Calculated properties

the aqueous cleavage of the Si-O bond of Si(OH)2F-OH by HO2⁻ (keeping its O-O bond), 3 further explicit waters, etchant at 1 mol/L, associative path; PBE0-D3(BJ)/SMD//B3LYP-D4 (remark: this method missed its lab check); complexation free energy at 25 °C (reactant complex minus separated reactants): -24.1 kJ mol⁻¹; ΔG_TS1 relative to the sum of the isolated reactants (Si–O bond making, T = 25 °C): 10.7 kJ mol⁻¹; G(adduct intermediate) − G(separated reactants) at 25 °C: -16.2 kJ mol⁻¹; ΔG(TS2, Si–O cleavage + H transfer) vs. separated reactants at 25 °C: 36.9 kJ mol⁻¹; product-complex free energy at 25 °C, referenced to the free reactants: -6.0 kJ mol⁻¹
amorphous In-Ga-Zn oxide (In:Ga:Zn = 1:4:1), H atom (neighbours Ga at 1.64 Å (which has 4 O), Ga at 1.92 Å (4 O); nearest O at 2.30 and 2.46 Å) at an O vacancy holding one H (charge -1; as H on metal; the missing O was bonded to 1 In and 2 Ga; nearest metals In at 1.8 Å, Ga at 1.8 Å, Ga at 2.4 Å, Ga at 3.2 Å and Ga at 3.3 Å); HSE06 on r2SCAN geometries (remark: such values missed their lab check, which had only other elements; a learned potential made the glass; metals trap two of the electrons, and in HSE06 such forms are almost never as stable as charge +1); C_Q(²H): 0.058 MHz; electric-field-gradient (EFG) asymmetry η: 0.44
GaAlSb2 in P-4m2, Sn on Sb's site, an ordered alloy, with the pure elements as reservoirs; r2SCAN+rVV10 with HSE06 band edges (remark: not checked against measurements); formation energy (EF = Eg/2): 0.87 eV; favoured charge state with the Fermi energy at the middle of the band gap: -1 e
HCl/Si(100) at a coverage of 6.8 HCl per nm² (starting from the clean p(2×2) buckled-dimer surface), recoil ejection of Si2HCl3 from the surface, whole Si2HCl3 group kicked along the outward surface normal, 2 Si–Si bonds to the surface, group's Si atom 3.16 Å below the topmost atom, 1.18 nm² cell, 0 K; RPBE on r2SCAN geometries (remark: the same calculation in r2SCAN missed its lab check on differences between elements' cohesive energies); energy to remove a neutral Si2HCl3 fragment to infinity without any relaxation: 3.99 eV